Simulation summary

We ran r2SCAN meta-GGA on a Si dangling bond (backed by two Ge and one Si) with Al in place of the Si near the interface of HfO2/SiO2 on Si0.75Ge0.25(001) strained to Si (0.6 Å into Si0.75Ge0.25 from interface 4, the lower-side (001) Si0.75Ge0.25–SiO2 interface) (remark: one site in one model; not checked against measurements) and found that its passivation reaction energy (negative if exothermic) exchanging atoms with fcc Al and Si (Fermi level at mid-gap of Si0.75Ge0.25) is -0.10 eV.